- wurtzite aluminium nitride (P63mc), Cr_{i} defect, charge state +3, 3 unpaired electrons, free-carrier scattering neglected, defect concentration 1 × 10²⁰ cm⁻³, directionally averaged: r2SCAN + T-matrix and Boltzmann transport (remark: this method missed its lab check on dopants that give free carriers; the defect's scattering is probably a little low; leaves out scattering by the defect's spin or reorientation) phonon thermal conductivity kph at 300 K for a Casimir length of 20 nm 24.6 W/(m·K), phonon thermal conductivity kph at 300 K for a Casimir length of 100 nm 47.3 W/(m·K), phonon thermal conductivity kph at 300 K for a Casimir length of 1000 nm 82.0 W/(m·K)
- a 5-atom Ru cluster on TiN(111), with a full layer of NH in the places of the next N, lowest form found, unreacted with the surface: DFT (PBEsol) (remark: the same calculation in r2SCAN+rVV10 missed its lab check; the intact adatom is only metastable; a much lower form may have been missed; rests on an intact structure that is metastable against reacting with the surface; an idealized termination) per-atom dissociation energy of the supported cluster into isolated adatoms 0.36 eV, reaction energy for cluster(N) → cluster(N−1) + isolated adatom, all adsorbed 0.63 eV
- methanol on the bare IrO2(110) surface, 0.83 intact molecules per nm²: RPBE (remark: the same calculation in r2SCAN+rVV10 missed its lab check; the thin slab distorts) ΔE_ads (negative means binding) -1.20 eV
- surface-fluorinated (-111)-oriented monoclinic HfO2 (fluorine areal density 18.3 nm⁻²), F atom (bonded to Mo; F-Mo 1.81 Å) of intact adsorbed MoF6, at a coverage of 0.76/nm²: r2SCAN ΔSCF on r2SCAN+rVV10 geometries (remark: its lab check passed, but had no case like this; the surface is metastable, as it has a lower form; a bond of the surface opens; less sure, as electrons probably drifted into a level that the hole pulls down) BE(F 1s) relative to E_vac of the surface prior to adsorption (single-line experimental calibration) 693.59 eV
- 4H-carborundum, interstitial hydrogen atom next to a vanadium-for-silicon substitution, 4H polytype, charge +1, spin 1/2, on the quasi-cubic site of Si, about C1 symmetry, nucleus: C with 3 Si at 1.86 Å and 1 V at 1.98 Å, 1.98 Å from the atom with the most spin: PBEsol on HSE06 geometries A_iso(¹³C) -9.65 MHz, ¹³C anisotropic hyperfine parameter b (A∥ = a + 2b) 4.54 MHz, Voronoi spin population of the atom 0.038 electrons
- SiO2(101) (α-cristobalite, single SiOH: 4.9 nm⁻²), C atom (in C4H12NO3Si; bonded to 3 H and O) of the adsorbed product of the step O-SiMe2(NMe2)* + O3 → O-SiMe(NMe2)(OOOMe)* (earlier: SiMe2(NMe2)2 binds at O-H and loses NMe2 as HNMe2), at a coverage of 0.61/nm²: HSE06 ΔSCF on r2SCAN+rVV10 geometries (remark: its lab check passed, but had no case like this; the product may have lower forms) BE(C 1s) relative to E_vac of the surface prior to adsorption (single-line experimental calibration) 291.64 eV
- diamond cubic elemental silicon (Fd-3m), Ni_{i}–Ga_{Si} complex, charge 0, spin 1/2, about Cs symmetry, nucleus: Si with 4 Si at 2.36 Å, 5.88 Å from the atom with the most spin, mean of 2 alike: HSE06 hybrid DFT (remark: the isotropic part lacks core polarization) isotropic hyperfine constant a(²⁹Si) -10.3 MHz, b(²⁹Si) (A∥ = a + 2b) -1.95 MHz
- interstitial Cl in amorphous Ga-Zn oxide (Ga:Zn = 1:5), at a site where it rests at charge -1 as a chloride ion, with Cl bonded to Zn at 2.38 Å, Zn at 2.41 Å, Zn at 2.67 Å, Fermi level at the conduction band minimum, against ½Cl2: HSE06 (relaxed in HSE06) (remark: a learned potential made the glass; not checked against measurements; one site in one model; includes a lasting rearrangement of the glass) defect formation energy, q = -1 -1.88 eV
- a-Si3N4 surface at coverages of 4.3 nm⁻² for NH2 and 4.3 nm⁻² for NH, etch step (*N)3SiF + HCl(g) → (*N)2SiClF + *NH (HCl breaking the Si-N back bond), site: Si, initial bonds: F 1.61 Å, N 1.74 Å, N 1.74 Å, N 1.75 Å, bond broken: 1.74 Å, cell area: 1.16 nm²: transition-state theory on HSE06-D3(BJ)//r2SCAN+rVV10 (remark: r2SCAN+rVV10 missed its lab check on barriers; a higher saddle may lie on the way; a proton is already shared or passed in the adsorbed state; its edge-sharing tetrahedra may be unusually reactive; one patch of a glass that a learned potential made; one site of one small amorphous model; the saddle covers only a later part of the step; the surface is metastable, as it has a lower form) common logarithm of the rate coefficient in s⁻¹ for crossing the barrier from the adsorbed state at 25 °C -27.3, common logarithm of the rate coefficient in s⁻¹ for crossing the barrier from the adsorbed state at 250 °C -10.1, common logarithm of the rate coefficient in s⁻¹ for crossing the barrier from the adsorbed state at 600 °C -1.0
- amorphous multicomponent oxide with In, Ga and Zn cations in a mole ratio of 1:3:2, O atom (bonded to 1 Ga and 2 Zn; 2.66 Å from the defect) at an O vacancy holding one H (charge +1; as H on metal; the missing O was bonded to 2 Ga and 2 Zn; nearest metals Zn at 1.7 Å, Ga at 1.9 Å, Ga at 2.3 Å, Zn at 2.4 Å and Ga at 3.4 Å): r2SCAN meta-GGA (remark: not checked against measurements; a learned potential made the glass; without the cell's charged background, about 0.2 eV higher per unit of positive charge; with the core hole its sign may differ) ΔEB(O 1s, initial state) with respect to the pristine-film O average 0.10 eV, initial-state chemical shift of the O 1s XPS binding energy from the same atom's defect-free value -0.20 eV
- NiAl (Pm-3m), kink in the step along [1-11] on the (110) surface, unreconstructed, from the vicinal (10 7 -2) surface with kinks 11.6 Å apart and terraces 8.5 Å wide, the sort of kink that has 0.5 fewer Al atoms than the crystal and its terraces would have: DFT (PBEsol) kink relaxation energy (unrelaxed minus relaxed) -72 meV, excess broken bonds per kink over a straight step (bond length ≤ 2.98 Å) 0.67
- polar orthorhombic (Pca21) HfO2 with Lu on 6.25% of the cation sites and compensating vacancies on 1.56% of the O sites, (001) film at 0% biaxial strain, one quasi-random Hf30Lu2O63 cell, uniform polarization reversal through the tetragonal structure: DFT (PBEsol) (remark: not checked against measurements) switching barrier Eb 66.1 meV per formula unit, E_reversed − E_initial (dopants fixed in place) 10.7 meV per formula unit, spontaneous polarisation along c, taken as half the switched charge 50.1 μC cm⁻²
- hydroxyl-covered α-phase Al2O3(0001), terminal OH 5.1 nm⁻², bridging OH 5.1 nm⁻², etch step *Al + *OH + HI(g) → *Al-I + H2O(g) (HI turning OH into H2O), in-plane cell area of 1.37 nm²: HSE06-D3(BJ)//r2SCAN+rVV10 (remark: not checked against measurements; a higher saddle may lie on the way; the saddle covers only a later part of the step; the saddle may be that of another motion) activation energy Ea referenced to the path's starting point 0.01 eV, ETS (relative to separated reactants) -0.95 eV, overall energy barrier (largest increase from any state to a subsequent one, including desorption) 0.72 eV
- single S adatom on the Al(110) surface: RPBE (remark: the same calculation in r2SCAN+rVV10 missed its lab check on barriers) activation energy for adatom hopping along the easiest direction 0.382 eV, adatom migration barrier for hopping in the second most favourable direction 0.434 eV
- O interstitial near the o-Hf0.5Zr0.5O2(100)/a-SiO2 interface, 1.0 Å into the amorphous SiO2 from interface 2, bonded to 1 O at charge +2, bonded to 1 Hf + 1 Si at charge -2, Fermi level at the VBM of orthorhombic Hf0.5Zr0.5O2, against O2 molecules: HISS (remark: one site in one model; includes a wider rearrangement of the stack; not checked against measurements) formation energy (q = +1) -2.44 eV
- Cl_ad on the (110) face of W, Cl at 1.8 at./nm², strongest binding site: rev-vdW-DF2 (remark: this method missed its lab check on pure metals) Cl adsorption energy relative to gas-phase HCl − ½ H2, negative when exothermic -1.98 eV
- amorphous In-Ga oxide (In:Ga = 1:5), In atom (bonded to 5 O; to 6 O without the defect; 3.74 Å from the defect) at interstitial H (charge -1; as H on metal; nearest metals Ga at 1.6 Å, Ga at 2.3 Å, Ga at 2.4 Å, Ga at 2.8 Å and Ga at 3.0 Å): HSE06 on r2SCAN geometries (remark: such values missed their lab check, which had only other elements; a learned potential made the glass; usually not the lowest form at this charge) ¹¹⁵In NMR quadrupolar coupling parameter C_Q 362 MHz
- amorphous multicomponent oxide with In, Ga and Zn cations in a mole ratio of 2:1:3, Zn atom (bonded to 4 O; to 5 O without the defect; 2.34 Å from the defect) at an O vacancy holding one H (charge +1; as H on metal; the missing O was bonded to 1 Ga and 3 Zn; nearest metals Zn at 1.8 Å, Zn at 2.0 Å, Zn at 2.3 Å, Ga at 2.9 Å and Zn at 3.4 Å): LAK on r2SCAN geometries (remark: such values missed their lab check; a learned potential made the glass) zinc-67 quadrupolar coupling C_Q -10.9 MHz
- hexagonal rhenium (Re) (P63/mmc), Sc solute: optB86b-vdW on r2SCAN geometries (remark: the same calculation in r2SCAN missed its lab check on differences between solutes) activation energy for vacancy-mediated diffusion at equilibrium, referenced to the most stable site 4.51 eV
- Co_6 on clean rutile TiO2(110), most favorable stacked or standing-up configuration: r2SCAN+rVV10 (remark: depends on the slab's thickness) smallest Co-Co separation within the cluster 2.27 Å, minimum distance to surface O atoms 1.98 Å, net atomic charge summed over the cluster, Bader method 2.05 e, cluster-projected net spin moment, Hirshfeld scheme 12.2 μB, adhesion energy of the cluster to the support, without cluster relaxation energy (positive = attractive) 7.42 eV
- O vacancy near the Ge(001)/GeO2 boundary (model no. 2), 1.5 Å into the Ge from interface 1, total charge +1, reaction: Ge-H-Ge → Ge-Ge + H on a nearby anion: r2SCAN + harmonic transition-state theory (remark: one path at one site in one model; the products have a lower arrangement; only H's modes are counted; no tunnelling; not checked against measurements) hydrogen/deuterium rate ratio of the back reaction at 125 °C 5.0, hydrogen/deuterium rate ratio of the back reaction at 400 °C 2.7
- O vacancy at the 180° domain boundary on the (010) plane in polar Pca2₁ Hf0.5Zr0.5O2, with the tetragonal pattern kept and the polar layers in register, cations ordered in planes that alternate along c, at -2% biaxial strain across the polar axis, charge 0, defect at (0.25, 0.75, 0.25) of the non-polar parent's cell, 3-fold O site, one defect per 53 Å² of wall: HSE06 on r2SCAN+rVV10 geometries (remark: not checked against measurements) E_bind (defect–wall, positive when attractive) 0.149 eV, absolute value of the defect energy difference between the two domains 0.009 eV
- zircon-type hafnium(IV) silicate, Cu_{Hf} defect, q = 0, S = 3/2, approximate Cs symmetry: r2SCAN on HSE06 geometries (remark: a lower, rearranged state exists; the ground state is unsure) total spin population on the Cu atoms 1.03 electrons, total spin population on the Hf atoms -0.01 electrons, total spin population on the O atoms 1.99 electrons, total spin population on the Si atoms -0.01 electrons
- gas-phase ion-pair formation e⁻ + ZrCpBr2 → ZrBr2⁺ + Cp⁻ + e⁻: CCSD(T)//ωB97X-D3(BJ) (remark: not checked against measurements) thermodynamic threshold energy at 0 K 10.30 eV
- cubic Y2O3 (Ia-3), Ca on Y's site next to Zr on Y's site, charge 0, on the Y site with 6 O at 2.28 Å and the Y site with 6 O at 2.25 to 2.33 Å, atom: Ca with 6 O at 2.35 to 2.46 Å, part of the defect: r2SCAN meta-GGA Ca Bader charge q (ground state) 1.57 e
- single Y adatom on the Ni(111) surface: RPBE d_min(adatom–Ni) at the lowest-energy adsorption site 2.52 Å, zad − z_top(clean) at the lowest-energy site 2.00 Å, net Bader charge at the lowest-energy adsorption site 1.33 e, absolute value of the Hirshfeld-projected spin moment on the adatom, most stable site 0.18 μB, energy in the hcp hollow less that in the fcc hollow -0.055 eV
- surface site with coordination number 5 on α-AlF3(01-12), reaction Al* + 3 F* + 3 Htfac(g) → Al vacancy + Al(tfac)3(g) + 3 HF(g) (tfac = trifluoroacetylacetonate) at a top Al atom (originally bonded to 5 F), cell area 1.92 nm²: HSE06-D3(BJ)//r2SCAN+rVV10 (remark: r2SCAN+rVV10 missed its lab check on which materials etch) overall reaction energy per removed atom 3.93 eV
- amorphous Ga-Zn-O with Ga:Zn = 1:1, O atom (bonded to 1 Ga and 2 Zn at 1.83 to 1.98 Å), pristine, quenched model 3: r2SCAN meta-GGA (remark: such values missed their lab check; a learned potential made the glass) oxygen-17 quadrupolar coupling C_Q 3.21 MHz, quadrupole asymmetry parameter η 0.72
- zinc-blende gallium monophosphide (F-43m), Si_{Ga}–N_{P} complex, charge 0, spin 1/2, about Cs symmetry, nucleus: N with 1 Si at 1.83 Å and 3 Ga at 2.12 to 2.14 Å, part of the defect, 1.83 Å from the atom with the most spin: DD-PBE0 on HSE06 geometries (remark: probably depends on the cell's size) ¹⁴N Fermi contact hyperfine constant 201 MHz, nitrogen-14 anisotropic hyperfine parameter (A∥ − a)/2 0.27 MHz, CQ(¹⁴N) 0.56 MHz, Voronoi spin population of the atom 0.081 electrons
- monoclinic (P21/c) Hf0.5Zr0.5O2 with Si on 6.25% of the cation sites and uncompensated vacancies on 1.56% of the O sites, stress-free, one quasi-random Hf15Zr15Si2O63 cell: r2SCAN+rVV10 (remark: not checked against measurements) total energy relative to the ferroelectric orthorhombic phase (Pca21) -35.5 meV per formula unit
- interfacial Ag at coincident Cu(111)/Mo(110), substitution at the most open Cu site, coverage one solute per 1.11 nm², 10:8 surface-cell coincidence, twist 5.3°, Mo strained 0.3%/-1.7%: r2SCAN meta-GGA (remark: not checked against measurements; an idealized interface, with no sites tried inside the Mo) ΔE_seg (bulk Cu substitutional reference, negative = exothermic segregation) 0.00 eV
- bare cubic TaN(100), distorted, C atom (bonded to N and 5 Ta of the surface) of reacted CF2 (split into C (on N and Ta) and 2 × F (on Ta)), coverage 0.65 per nm²: r2SCAN ΔSCF on r2SCAN+rVV10 geometries (remark: its lab check passed, but had no case like this; the thin slab distorts; the surface is metastable, as it has a lower form; the slab is probably too thin, so it may be 0.4 eV off; other products may be lower) C 1s core-level binding energy (CLBE, Fermi-level reference, aligned to one measured peak) 284.16 eV